First-principles data

| Crystal | Space group | Theory | Remark | Energy of mixing ΔE_mix (reference states: Au₄GeSb₃ and Ag₄GeSb₃, both in space group Pm-3m) [meV/atom] |
|---|---|---|---|---|
| AgAu3GeSb3 | Pm-3m | DFT-PBEsol | doubtful: the cell and its end members may not have kept one structure | 1.970 |